compound, space group, functional, result
YCu4Al8Si, "I4/mmm, #139", r2SCAN, mean Bader charge (Y) 1.66 e; mean Bader charge (Cu) -2.92 e; mean Bader charge (Al) 1.53 e; mean Bader charge (Si) -2.24 e
Cu5Zn4Al, "P4/mmm, #123", r2SCAN, mean Bader charge (Cu) -0.44 e; mean Bader charge (Zn) 0.17 e; mean Bader charge (Al) 1.52 e
Sc6Ru5Ir, "Immm, #71", r2SCAN, mean Bader charge (Sc) 1.50 e; mean Bader charge (Ru) -1.43 e; mean Bader charge (Ir) -1.87 e
Hf4NbSn3, "I4/mcm, #140", r2SCAN, mean Bader charge (Hf) 1.01 e; mean Bader charge (Nb) 0.41 e; mean Bader charge (Sn) -1.48 e
La2RhGa10, "I4/mmm, #139", r2SCAN, mean Bader charge (La) 1.45 e; mean Bader charge (Rh) -1.06 e; mean Bader charge (Ga) -0.19 e
Sr2Ca6Ni, Fm-3m, r2SCAN, mean Bader charge (Sr) 0.73 e; mean Bader charge (Ca) 0.35 e; mean Bader charge (Ni) -3.56 e
AuGeSb2, I-42d, r2SCAN+rVV10, mean Bader charge (Au) -0.60 e; mean Bader charge (Ge) -0.05 e; mean Bader charge (Sb) 0.32 e
YZrPb, "P4/nmm, #129", r2SCAN, mean Bader charge (Y) 1.57 e; mean Bader charge (Zr) 0.46 e; mean Bader charge (Pb) -2.04 e
KNaAg2Se2, P-3m1, r2SCAN+rVV10, mean Bader charge (K) 0.80 e; mean Bader charge (Na) 0.85 e; mean Bader charge (Ag) 0.13 e; mean Bader charge (Se) -0.95 e
C10H12Br4Cl2CuN2O, "P-1, #2", r2SCAN+rVV10, mean Bader charge (Cl) -0.20 e
C6H6N4, "P21/c, #14", r2SCAN+rVV10, mean Bader charge (C) 0.64 e; mean Bader charge (H) 0.24 e; mean Bader charge (N) -1.33 e
La5Co2Ag2, Cmce, r2SCAN, mean Bader charge (La) 1.04 e; mean Bader charge (Co) -1.42 e; mean Bader charge (Ag) -1.18 e
In3I2Cl, "I4/mmm, #139", r2SCAN+rVV10, mean Bader charge (In) 0.67 e; mean Bader charge (I) -0.62 e; mean Bader charge (Cl) -0.78 e
BaCuBi2, "P4/nmm, #129", r2SCAN+rVV10, mean Bader charge (Ba) 1.23 e; mean Bader charge (Cu) -0.10 e; mean Bader charge (Bi) -0.57 e
Pt3Al5Si, C2/c, r2SCAN, mean Bader charge (Pt) -3.59 e; mean Bader charge (Al) 2.01 e; mean Bader charge (Si) 0.70 e
La2Au6Sn, "P-3m1, #164", r2SCAN, mean Bader charge (La) 1.72 e; mean Bader charge (Au) -0.66 e; mean Bader charge (Sn) 0.55 e
TlFeHfS3, Cmcm, r2SCAN, mean Bader charge (Tl) 0.69 e; mean Bader charge (Fe) 0.77 e; mean Bader charge (Hf) 2.09 e; mean Bader charge (S) -1.18 e
NiAu2Zn2, "C2/m, #12", r2SCAN, mean Bader charge (Ni) 0.09 e; mean Bader charge (Au) -0.58 e; mean Bader charge (Zn) 0.53 e
Nb2CoAu, "P4/mmm, #123", r2SCAN, mean Bader charge (Nb) 0.82 e; mean Bader charge (Co) -0.75 e; mean Bader charge (Au) -0.90 e
C12H8Ag2N4, "C2/c, #15", r2SCAN+rVV10, mean Bader charge (Ag) 0.53 e; mean Bader charge (C) 0.30 e; mean Bader charge (N) -1.29 e; mean Bader charge (H) 0.06 e
Ca2AlSbO6, "P21/c, #14", r2SCAN, mean Bader charge (Ca) 1.60 e; mean Bader charge (Al) 2.60 e; mean Bader charge (Sb) 3.08 e; mean Bader charge (O) -1.48 e
Pd7Bi2Se2, "C2/m, #12", r2SCAN, mean Bader charge (Pd) -0.12 e; mean Bader charge (Bi) 0.64 e; mean Bader charge (Se) -0.22 e
GeB3, "Imma, #74", r2SCAN, mean Bader charge (Ge) 0.18 e; mean Bader charge (B) -0.06 e
C4H14Br2N2NiO6, "P21/c, #14", r2SCAN+U+rVV10, mean Bader charge (N) -1.14 e; mean Bader charge (H) 0.41 e; mean Bader charge (Ni) 1.43 e; mean Bader charge (C) 1.01 e; mean Bader charge (O) -1.25 e; mean Bader charge (Br) -0.73 e